Simulation summary

Formula  System  Functional  Remark  Result
Rh + Ag system (two neutral atoms in free space)  lowest-energy state found, zero impact parameter, as a function of c.m. collision energy  scalar-relativistic ωB97M-V  not checked against measurements  minimum approach distance at an energy of 1 eV 2.008 Å; minimum approach distance at an energy of 3 eV 1.895 Å; minimum approach distance at an energy of 10 eV 1.687 Å; minimum approach distance at an energy of 30 eV 1.450 Å; minimum approach distance at an energy of 100 eV 1.176 Å; minimum approach distance at an energy of 300 eV 0.929 Å
an isolated pair of neutral Fe and Sn atoms  lowest electronic state found, head-on collision, by centre-of-mass energy  scalar-relativistic CCSD(T)  not checked against measurements; less sure, as one determinant describes the pair poorly  minimum approach distance at an energy of 1 eV 1.954 Å; minimum approach distance at an energy of 3 eV 1.836 Å; minimum approach distance at an energy of 10 eV 1.628 Å; minimum approach distance at an energy of 30 eV 1.384 Å; minimum approach distance at an energy of 100 eV 1.108 Å; minimum approach distance at an energy of 300 eV 0.853 Å
Mn + Cs system (two neutral atoms in free space)  lowest-energy state found, zero impact parameter, as a function of c.m. collision energy  scalar-relativistic CCSD(T)  not checked against measurements; less sure, as one determinant describes the pair poorly  minimum approach distance at an energy of 3 eV 2.205 Å; minimum approach distance at an energy of 10 eV 1.741 Å
C + La system (two neutral atoms in free space)  lowest-energy state found, zero impact parameter, as a function of c.m. collision energy  scalar-relativistic PBE0  not checked against measurements  minimum approach distance at an energy of 1000 eV 0.4385 Å; minimum approach distance at an energy of 3000 eV 0.2799 Å
Mn + Co system (two neutral atoms in free space)  lowest-energy state found, zero impact parameter, as a function of c.m. collision energy  scalar-relativistic ωB97M-V  not checked against measurements  minimum approach distance at an energy of 1000 eV 0.515 Å; minimum approach distance at an energy of 3000 eV 0.3598 Å
Nb + Ir system (two neutral atoms in free space)  lowest-energy state found, zero impact parameter, as a function of c.m. collision energy  scalar-relativistic LDA  not checked against measurements  minimum approach distance at an energy of 300 eV 0.945 Å; minimum approach distance at an energy of 1000 eV 0.718 Å; minimum approach distance at an energy of 3000 eV 0.527 Å
an isolated pair of neutral Cs and Bi atoms  lowest electronic state found, head-on collision, by centre-of-mass energy  scalar-relativistic PBE0  not checked against measurements; lacks spin-orbit coupling, which matters here  minimum approach distance at an energy of 1 eV 2.572 Å; minimum approach distance at an energy of 3 eV 2.314 Å; minimum approach distance at an energy of 10 eV 2.007 Å; minimum approach distance at an energy of 30 eV 1.702 Å; minimum approach distance at an energy of 100 eV 1.358 Å
an isolated pair of neutral Sn and Ba atoms  lowest electronic state found, head-on collision, by centre-of-mass energy  scalar-relativistic CCSD(T)  not checked against measurements  minimum approach distance at an energy of 1000 eV 0.745 Å; minimum approach distance at an energy of 3000 eV 0.535 Å